DFT results

| crystal | space group | method | rms group velocity of electrons at the Fermi energy [10⁵ m/s] | a-axis plasma frequency [eV] | plasma frequency along the b axis [eV] | ħω_p,c [eV] |
|---|---|---|---|---|---|---|
| Pd5ZnSe | P4/mmm, no. 123 | r2SCAN | 4.59 | 2.59 | 2.59 | 3.60 |
| osbornite (TiN) | - | r2SCAN | 7.40 | 7.86 | 7.86 | 7.86 |
| rock-salt HfC | - | r2SCAN | 7.65 | 3.74 | 3.74 | 3.74 |
| Sr2Au3Sb | Imm2 | r2SCAN | 8.14 | 4.06 | 0.86 | 4.80 |